Calculated properties

| Compound | Space group | Theory | Result |
|---|---|---|---|
| AgAl2Zn | R3m, No. 160 | DFT (r2SCAN) | d_NN(Zn–Al) 2.70 Å; d_NN(Ag–Al) 2.76 Å; d_NN(Ag–Zn) 2.76 Å |
| Al2Au10Sr | Fmmm, No. 69 | DFT (r2SCAN) | d_NN(Au–Al) 2.66 Å; shortest Au–Au bond length 2.76 Å; d_NN(Sr–Au) 3.15 Å |
| FeIO2Sr | C2/m, No. 12 | r²SCAN+U | d_NN(Fe–O) 1.90 Å; d_NN(Sr–O) 2.42 Å; d_NN(Sr–I) 3.27 Å |
| AsLa3Sb | Pnma, No. 62 | r²SCAN+rVV10 | d_NN(La–As) 3.00 Å; d_NN(La–Sb) 3.22 Å |
| Ag4P10Pb | R3m, No. 160 | DFT (r2SCAN) | shortest P–P bond length 2.18 Å; d_NN(Ag–P) 2.44 Å; d_NN(Pb–P) 2.87 Å |
| Ni2Si3 | P63/mmc | DFT (r2SCAN) | d_NN(Ni–Si) 2.28 Å |
| As2NRu2Sr2 | C2/m, No. 12 | DFT (r2SCAN) | d_NN(Ru–N) 1.88 Å; d_NN(Ru–As) 2.44 Å; d_NN(Sr–N) 2.76 Å |
| IrSbSr | C2/m, No. 12 | r²SCAN+rVV10 | d_NN(Ir–Sb) 2.57 Å; d_NN(Sr–Ir) 3.07 Å |